Task: estimate the DFT-r2SCAN result for the sodium thallium sulfide Na5TlS4 (No. 18).
Answer: formation enthalpy -1.1 eV per atom

Q: What does DFT-r2SCAN give for the niobium beryllium silicide NbBeSi (No. 194)?
A: The formation enthalpy is -0.4 eV per atom.